DFT results

Calculations on a neutral Ir-on-Sn antisite in Sr3Ir4Sn4 (I-42m) (33-atom cell) with HSE06 yield an electronic DOS in a window of about ±0.4 eV centered on the Fermi energy of 0.361 states/eV per atom.
With WC, we obtain for the (001) surface of thulium antimonide (Fm-3m, #225) (12.2 Å thick film) (remark: doubtful) an E_vac − EF of 4.45 eV.
Calculations on ZrNbGa intermetallic (P4/nmm, #129) with GAM yield an electronic DOS in a window of about ±0.2 eV centered on the Fermi energy of 0.781 states/eV per atom.
With r2SCAN+D3(BJ)-ATM, we obtain for Te substituting for Se (3-fold site) in Mo4GaSe8 (I-4m2) (1 in 16) (remark: doubtful: the cells may differ in a second way, such as a distortion that only some of them made, so their differences needn't come from the stated change) an electronic DOS in a window of about ±0.4 eV centered on the Fermi energy of 0.275 states/eV per atom, a spin polarization P close to the Fermi level of -22.43 %, a total spin moment per cell of 1.99 μB and a maximum atom-resolved spin moment of 0.224 μB.
Calculations on the (10-10) surface of Cs2SrMnBr6 (cesium strontium manganese bromide) (P-3m1, #164) (13.3 Å thick film) with r2SCAN+rVV10 yield an electron affinity χ of 2.32 eV.
With r²SCAN, we obtain for P_N in nickel carbodiimide (Cmcm, #63) (substituted fraction x = 1/16) (remark: doubtful) a total spin moment per cell of 0.000 μB.
With MACE-MPA-0 (machine-learned potential), we obtain for Sr2NiCu3Si2 (strontium nickel copper silicide) (P3m1, #156) (remark: without LO-TO splitting) a highest optical phonon frequency at Γ of 313 cm-1.
In the lab, bulk Ni2Si (Pnma) shows a band gap of 0 eV (metallic, no gap). With HSEsol, we obtain for the (010) surface of Ni2Si (Pmmn) (7.5 Å film) a calculated band gap of 0.00 eV.
With HSE12s, we obtain for the (110) surface of K3CrH6 (potassium chromium hydride) (Fm-3m, #225) (11.9 Å thick film) an electron affinity χ of 1.42 eV.
Calculations on a 2D sheet of Ta2Te3 (tantalum telluride) (P21/m, #11) (number of layers: 2) with LDA yield an E_vac − EF of 4.49 eV.
Calculations on the (100) surface of Na3Tl2Br5 (C2/m) (18.9 Å film) with mBEEF yield an ionisation energy of 6.63 eV.
Calculations on the (10-11) surface of Ru2IrO6 (ruthenium iridium oxide) (P-3m1, #164) (11.2 Å thick film) with GGA-PBEsol yield a surface energy of 0.93 J/m^2.